Computed values

DFT-r2SCAN predicts that Ga2RuCa6 (P-62m, No. 189) has a g(E_F) of 0.54 per eV per atom.

DFT-r2SCAN predicts that SnAgPt2 (Fm-3m, No. 225) has a g(E_F) of 0.37 per eV per atom.

DFT-r2SCAN gives Sc5Sn2Sb2 (Cmce) a g(E_F) of 0.57 per eV per atom.

r2SCAN+rVV10 gives Th4OsRhTe2 (P2/m) a g(E_F) of 0.52 per eV per atom.

DFT-r2SCAN gives ZrNi2Pd (P4/mmm) a g(E_F) of 0.36 per eV per atom.

DFT-r2SCAN predicts that La4ON3 (Cmmm, No. 65) has a g(E_F) of 0.20 per eV per atom.

r2SCAN+rVV10 gives HfRhTe4 (P2/m, No. 10) a g(E_F) of 0.41 per eV per atom.

DFT-r2SCAN predicts that SrRhPdAs2 (I-4m2) has a g(E_F) of 0.68 per eV per atom.

DFT-r2SCAN gives FeMgY3 (C2/m, No. 12) a g(E_F) of 0.81 per eV per atom.

DFT-r2SCAN predicts that Fe2MnSe4 (C2/m, No. 12) has a g(E_F) of 0.11 per eV per atom.

DFT-r2SCAN gives Al2Ni (I4/mmm, No. 139) a g(E_F) of 0.37 per eV per atom.

r2SCAN+rVV10 gives CrPtTe4 (P2/m, No. 10) a g(E_F) of 0.32 per eV per atom.

DFT-r2SCAN gives AlAg (Pmmn, No. 59) a g(E_F) of 0.21 per eV per atom.

DFT-r2SCAN predicts that SnIr4Mg3 (Pmmm, No. 47) has a g(E_F) of 0.28 per eV per atom.

DFT-r2SCAN predicts that Au2Ag5Pd3 (P-1, No. 2) has a g(E_F) of 0.29 per eV per atom.

DFT-r2SCAN gives Rh4ZrSc5 (P4/mmm, No. 123) a g(E_F) of 0.51 per eV per atom.

DFT-r2SCAN gives Sc2Mg2Ag (I4/mmm) a g(E_F) of 0.68 per eV per atom.

DFT-r2SCAN predicts that Ir4Ru3Fe (C2/m, No. 12) has a g(E_F) of 0.88 per eV per atom.

r2SCAN+U+rVV10 gives Mn2K3Br8 (R-3m, No. 166) a g(E_F) of 0.57 per eV per atom.

DFT-r2SCAN predicts that Co12Lu2P7 (P-6, No. 174) has a g(E_F) of 0.37 per eV per atom.

DFT-r2SCAN predicts that Zr8VSn2 (Immm) has a g(E_F) of 0.80 per eV per atom.

DFT-r2SCAN gives Rh4Ir5Pt (C2/m) a g(E_F) of 1.05 per eV per atom.

DFT-r2SCAN gives TaTiCu6S8 (P-4m2, No. 115) a g(E_F) of 0.64 per eV per atom.

DFT-r2SCAN gives Mn2MoWP4 (P-6m2, No. 187) a g(E_F) of 0.43 per eV per atom.

DFT-r2SCAN gives PrPdP (P63/mmc) a g(E_F) of 0.29 per eV per atom.

DFT-r2SCAN gives In5ZnRh6 (Cmmm, No. 65) a g(E_F) of 0.21 per eV per atom.

r2SCAN+rVV10 predicts that simple hexagonal graphite (C) has a g(E_F) of 0.015 per eV per atom.

DFT-r2SCAN gives Zr3MgN (C2/m, No. 12) a g(E_F) of 0.57 per eV per atom.

DFT-r2SCAN predicts that Sn2Nb8Ge (C2/m, No. 12) has a g(E_F) of 0.66 per eV per atom.

DFT-r2SCAN gives Zn15Mg2La2 (R-3m, No. 166) a g(E_F) of 0.23 per eV per atom.

DFT-r2SCAN gives Ir2RhCo (Cm, No. 8) a g(E_F) of 0.89 per eV per atom.

r2SCAN+rVV10 gives Sc4MgYSe8 (R3m, No. 160) a g(E_F) of 0.43 per eV per atom.